Simulation summary

hexagonal LuPO4 (space group P6222) by HSE06@PBE -> computed E_g (direct) 7.194 eV [experiment: LuPO4 (I41/amd): band gap 8.27 eV (approximate)]
antiperovskite La3InN (space group Pm-3m), -3% biaxial strain in the (001) plane, other dimensions held by optB88-vdW -> average DOS within approximately ±0.2 eV of the Fermi level 0.473 states/eV per atom, strain energy 27.88 meV/atom, avg. in-plane stress (+ = tension) -5.843 GPa
tetragonal strontium zinc hydride (SrZnH4) (space group P4/mmm) by AM05 -> average DOS within approximately ±0.2 eV of the Fermi level 0.118 states/eV per atom
tetragonal barium calcium zirconium oxide (BaCaZr2O6) (space group P4/mmm) by PBE0@PBE -> computed energy gap 5.78 eV
rhombohedral CoAl intermetallic (space group R-3m) by DFT (PBEsol) -> formation energy per atom -0.25 eV per atom [experiment: CoAl (CsCl type, Pm-3m): formation enthalpy -26.4 kcal/mol]
rhombohedral manganese sulfide (MnS) (space group R-3m), (0001) plane strained biaxially by -0.8% by DFT (PBEsol) -> magnetization M 0.00 Bohr magnetons per atom
tetragonal cadmium zinc oxide (CdZn2O3) (space group I-4m2) by DFT (PBE) -> formation energy per atom -1.27 eV per atom
tetragonal lithium lanthanum titanium oxide (LiLaTi2O6) (space group I-42m), under an applied pressure of 9 GPa by DFT (PBEsol) (remark: doubtful) -> m_h* (harmonic average over directions) 2.897 m_0
rhombohedral ordered Sc0.5In0.5N (space group R-3m), under an applied pressure of 12 GPa by MACE-MPA-0 (machine-learned potential) -> atomic volume 11.4 Å³/atom
monoclinic ordered Ga0.75Al0.25N (space group Cm) by DFT-LDA -> lattice constant a 11.56 Å, unit-cell edge length b 3.139 Å, cell length c 5.433 Å, density 5.574 g/cm³, average nearest-neighbor distance 1.905 Å, β angle of the conventional unit cell 118.0 deg
tetragonal ordered MgTe0.5S0.5 (space group P-4m2) by DFT (r2SCAN) -> m_e* 0.29 m_0
InGaS2 (space group P-6m2) by DFT-LDA -> atomic volume 22.8 Å³/atom
tetragonal EuAg4Cd8 intermetallic (space group I4/mmm) by PBE+U -> largest on-site spin moment 6.760 μB
NbMoAl6 (space group P-6m2) by DFT (PBE) -> density 4.644 g/cm³, average nearest-neighbor distance 2.781 Å, lattice constant a 5.590 Å, cell length c 4.634 Å, mean distance between the aluminum site and the 12 closest atoms 2.808 Å
alpha-PbO, (001) plane strained biaxially by +2.25% by DFT-LDA -> m_e* 0.30 m_0
rhombohedral WSSe (space group R3m), under an applied pressure of 2 GPa by PBE+D3(BJ) -> ε_s 13.4